HSE06 gives chalcopyrite silver gallium ditelluride (+1.5% biaxial strain in the (001) plane, other dimensions held) a calculated min. direct gap of 1.089 eV, a reciprocal of the direction-averaged inverse hole effective mass of 0.208 m₀, an E$_{strain}$ of 3.840 meV per atom and a direction-averaged in-plane stress σ$_{ip}$ (positive for tension) of 1.339 GPa. When unstrained AgGaTe2 (chalcopyrite, I-42d) is measured, the band gap is 1.32 eV (298 K, direct).
HSE06 gives Ruddlesden-Popper dibarium stannate (space group I4/mmm) (-1% uniaxial strain along [110]) a calculated min. direct gap of 4.801 eV, a median ħω of optical transitions of 10.59 eV, an E$_{strain}$ of 0.921 meV per atom and an axial stress under uniaxial loading (tensile positive) of -1.621 GPa.
HSE06+D3 predicts that orthorhombic elemental iodine has a calculated min. direct gap of 2.181 eV. In experiments on it, the band gap is 1.3 eV.
WC predicts that NaLiGeTeO$_6$ (space group R3) has a calculated min. direct gap of 3.572 eV.